First-principles data

Within DFT (LDA), ordered Na0.25Li0.75O [P1, triclinic] (chemically ordered, P1) (remark: doubtful: it includes the strain energy of another functional's geometry) is found to have a formation enthalpy of -1.49 eV/atom.

SiCP2 [P21, monoclinic] was studied in DFT-PBEsol, where its formation enthalpy equals 0.38 eV/atom.

Within PET-OMat-S (machine-learned potential), Bi2SnCd [P4/mmm, tetragonal] is found to have a formation enthalpy of 0.10 eV/atom.

C18H14O2Te2 [P-1, triclinic] was studied in rVV10, where its formation enthalpy equals -0.04 eV/atom.

Within DFT (LDA), Hf3VS4Te4 [P3m1, trigonal] (remark: doubtful: it includes the strain energy of another functional's geometry) is found to have a formation enthalpy of -1.14 eV/atom.

Fr3Bi [P63/mmc] was studied in mBEEF (remark: doubtful: it includes the strain energy of another functional's geometry), where its formation enthalpy equals -0.34 eV/atom.

Within SOGGA, CuFeHf3 [Fmmm, orthorhombic] (remark: doubtful: it includes the strain energy of another functional's geometry) is found to have a formation enthalpy of -0.13 eV/atom.

Within DFT-HSE06, Pd3Ge [Fm-3m, cubic] (remark: doubtful: it includes the strain energy of another functional's geometry) is found to have a formation enthalpy of -0.46 eV/atom.

tristrontium dibismuthide [R-3c, rhombohedral] was studied in MACE-MPA-0 (machine-learned potential), where its formation enthalpy equals -0.81 eV/atom.

AgYSi [P-62m, hexagonal] was studied in DFT-PBEsol, where its formation enthalpy equals -0.68 eV/atom.

Within r²SCAN+rVV10, Ga4NiCo2Y [R-3m, rhombohedral] is found to have a formation enthalpy of -0.37 eV/atom.

MgPbSeTe [P4mm, tetragonal] was studied in DFT-r2SCAN, where its formation enthalpy equals -0.78 eV/atom.

Zn3BeSeTe3 [Amm2, orthorhombic] was studied in DFT-HSE06, where its formation enthalpy equals -0.64 eV/atom.

Pt6Zr2B [Fm-3m, cubic] was studied in WC (remark: doubtful: it includes the strain energy of another functional's geometry), where its formation enthalpy equals -0.75 eV/atom.

Within DFT-PBEsol, W5VTa4 [P4/mmm, tetragonal] is found to have a formation enthalpy of -0.08 eV/atom.

Within RPA@r²SCAN, MoTa2Ti [F-43m, cubic] is found to have a formation enthalpy of 0.01 eV/atom.

ReMo3SSe7 [P3m1] was studied in rVV10, where its formation enthalpy equals -0.49 eV/atom.

Within DFT (LDA), Ag2Pt3Ti [Cmmm, orthorhombic] is found to have a formation enthalpy of -0.43 eV/atom.

Within DFT (LDA), Pd4Co5 [I4/mmm] (spins ferromagnetic) (remark: doubtful: it includes the strain energy of another functional's geometry) is found to have a formation enthalpy of 0.07 eV/atom.

NiPt2Ti3Ge3 [P3m1, trigonal] was studied in PET-OMat-S+D3(BJ) (machine-learned potential), where its formation enthalpy equals -0.79 eV/atom.

Within DFT (LDA), IrSeSO8 [Cm] (remark: doubtful: it includes the strain energy of another functional's geometry) is found to have a formation enthalpy of -0.99 eV/atom.

Ir6HfGe6 [P6/mmm, hexagonal] was studied in DFT-PBEsol, where its formation enthalpy equals -0.26 eV/atom.

Within DFT-HSE06, Mo3SiC [Cmcm] (remark: doubtful: it includes the strain energy of another functional's geometry) is found to have a formation enthalpy of -0.21 eV/atom.

Within PET-OMat-S (machine-learned potential), Fe2CrSi3 [Cmmm, orthorhombic] is found to have a formation enthalpy of -0.22 eV/atom.

Within MACE-MPA-0 (machine-learned potential), BaCaCo2Si2 [P4mm] (remark: doubtful: it relaxed to a cell whose proportions differ from the given one's by over 8%) is found to have a formation enthalpy of -0.45 eV/atom.

Within PET-OMat-S (machine-learned potential), Al3Au5 [Cmmm, orthorhombic] (remark: doubtful: it relaxed to a cell whose proportions differ from the given one's by over 8%) is found to have a formation enthalpy of -0.28 eV/atom.

FrK2Hg3Sb2 [R-3m] was studied in DFT-PBEsol, where its formation enthalpy equals -0.17 eV/atom.

Hf2S3 [C2/m, monoclinic] was studied in SevenNet-0 (machine-learned potential), where its formation enthalpy equals -1.58 eV/atom.

Au4Cu3Li [I4/mmm] was studied in DFT-PBEsol, where its formation enthalpy equals -0.18 eV/atom.

Within DFT-r2SCAN, CoAsO4 [C2/m, monoclinic] (remark: doubtful: it includes the strain energy of another functional's geometry) is found to have a formation enthalpy of -1.29 eV/atom.

Within DFT-HSE06, BiInAgNi3 [P-6m2, hexagonal] is found to have a formation enthalpy of 0.25 eV/atom.

Within DFT-PBEsol, BiZrSc [I4/mmm, tetragonal] is found to have a formation enthalpy of -0.57 eV/atom.